Calculated properties

Within r2SCAN molecular dynamics, the recoil ejection of H from the surface of rearranged form of amorphous SiO2 with free OH, then modified (added HF: 5.5 per nm²) (kick along the outward normal to the H atom and not to its ligands, which has 1 H-F bond to the surface or its ligands and lies 2.42 Å below the highest atom, 1.45 nm² cell at 0 K) (remark: not checked against measurements; may be off, as the trajectory didn't conserve energy well; a learned potential made the glass) is found to have a threshold recoil energy of 6.21 eV and a threshold recoil energy / frozen-atom removal energy of 1.03.